Calculated properties

crystal; space group; case; theory; remark; result
orthorhombic CN4Si2; Aea2, #41; La substitutional on C (LaC), with chemical potentials relative to the elements of -5.03 eV for La and 0 eV for C; r2SCAN with HSE06 band edges + a polaron self-interaction correction; "the host itself is unstable; the chemical potentials are unsure; not converged with the cell's size; not checked against measurements"; defect formation energy ΔH_D,q (q = 0, E_F = E_V) 5.36 eV
InAlP2; P-4m2; Na on Al's site, in the growth that favours it most, with chemical potentials relative to the elements of -0.73 eV for Na and -1.21 eV for Al; r2SCAN with HSE06 band edges + a polaron self-interaction correction; not checked against measurements; defect formation energy ΔH_D,q (q = -1, E_F = E_V) 3.36 eV
C-type O3Sc2; -; Re substitutional on Sc (ReSc), on the 8a site with 6 O neighbours at a mean 2.12 Å, in the growth that favours it most, with chemical potentials relative to the elements of 0 eV for Re and -5.96 eV for Sc; r2SCAN with HSE06 band edges; not checked against measurements; "defect formation energy ΔH_D,q (q = +3, E_F = E_V) -6.32 eV; defect formation energy ΔH_D,q (q = +2, E_F = E_V) -4.59 eV; defect formation energy ΔH_D,q (q = +1, E_F = E_V) -2.36 eV; defect formation energy ΔH_D,q (q = 0, E_F = E_V) 1.87 eV; defect formation energy ΔH_D,q (q = -1, E_F = E_V) 6.89 eV; defect formation energy ΔH_D,q (q = -2, E_F = E_V) 12.02 eV"
cubic Al8As7Sb; F-43m, #216; I substitutional on As (IAs), an ordered alloy, on the 4b site with 4 Al neighbours at a mean 2.48 Å, in the growth that favours it most, with chemical potentials relative to the elements of -1.06 eV for I and -1.25 eV for As; r2SCAN with HSE06 band edges; "not converged with the cell's size; not checked against measurements"; "defect formation energy ΔH_D,q (q = +2, E_F = E_V) 0.12 eV; defect formation energy ΔH_D,q (q = +1, E_F = E_V) 1.50 eV; defect formation energy ΔH_D,q (q = 0, E_F = E_V) 2.91 eV; formation energy for E_F in the middle of the band gap 1.77 eV"